DFT results

Task: estimate the r²SCAN result for CdSiS3 (Pc).
Answer: magnetic moment 0.00 μB/atom

Task: estimate the r²SCAN result for orthorhombic Al6Cu6Mg (Immm).
Answer: magnetic moment 0.00 μB/atom

Task: estimate the r²SCAN result for orthorhombic B3CoMn (Cmcm).
Answer: magnetic moment 0.00 μB/atom

Task: estimate the r²SCAN result for CuV2S4 (Fd-3m).
Answer: magnetic moment 0.43 μB/atom

Task: estimate the r²SCAN result for monoclinic PtV5 (C2/m).
Answer: magnetic moment 0.00 μB/atom

Q: What does r2SCAN+rVV10 give for trigonal ordered Hg0.8Cd0.2Te (P3m1)?
A: The magnetic moment is 0.00 μB/atom.

Q: What does r²SCAN give for hexagonal rubidium cobalt fluoride (P6_3/mmc) (remark: the magnetic order is undecided)?
A: The magnetic moment is 0.00 μB/atom.

Q: What does r²SCAN give for orthorhombic Sb3SmV (Pbcm) (remark: 4f moments left out)?
A: The magnetic moment is 0.00 μB/atom.

Q: What does r²SCAN give for orthorhombic CaIrSn2 (Cmcm)?
A: The magnetic moment is 0.00 μB/atom.

Task: estimate the r²SCAN result for tetragonal ordered In0.5Al0.5Bi (I-42d).
Answer: magnetic moment 0.00 μB/atom

Q: What does HSE06+D3 give for orthorhombic Na2PtSe2 (Cmc2_1)?
A: The magnetic moment is 0.00 μB/atom.

Q: What does PBEsol give for tetragonal Ni2ScSi3 (I4/mmm)?
A: The magnetic moment is 0.00 μB/atom.